Simulation summary

Cu2HgSiTe4 (#31) by r2SCAN+rVV10 => E_form -0.12 eV atom⁻¹
CaMgSn3O8 (#186) by DFT-r2SCAN => E_form -2.20 eV atom⁻¹
CuTi6NbN8 (#225) by DFT-r2SCAN => E_form -1.51 eV atom⁻¹
YInAl (#194) by DFT-r2SCAN => E_form -0.53 eV atom⁻¹
BeB2O4 (#122) by DFT-r2SCAN => E_form -2.58 eV atom⁻¹
Mg2NiBeGe2 (#115) by DFT-r2SCAN => E_form -0.24 eV atom⁻¹
Ti2Nb5B (#63) by DFT-r2SCAN => E_form -0.18 eV atom⁻¹
Ta9RhSb2 (#165) by r2SCAN+rVV10 => E_form -0.19 eV atom⁻¹
Ba6PtGeP (#5) by DFT-r2SCAN => E_form -0.73 eV atom⁻¹
lutetium oxide (#38) by PBE0 => E_form -3.56 eV atom⁻¹ [experiment: Lu2O3 (Ia-3): formation enthalpy -1879 kJ/mol]
AuGaTe2 (#72) by DFT-r2SCAN => E_form -0.30 eV atom⁻¹
Rb2KAg9Au6 (#191) by DFT-r2SCAN => E_form -0.12 eV atom⁻¹